First-principles data

| Crystal | Space group | Functional | Remark | Energy of mixing from CaB2SnO6 and CaAl2SnO6 in the R-3 structure [meV/atom] |
|---|---|---|---|---|
| AlBCaO6Sn | R3, no. 146 | DFT-PBE | doubtful: it includes the strain energy of another functional's geometry | 158.1 |